Simulation summary

ordered W0.5Mo0.5S2, two-dimensional structure, strained +1% along both in-plane axes; HSE06; theoretical VBM–CBM gap: 2.05 eV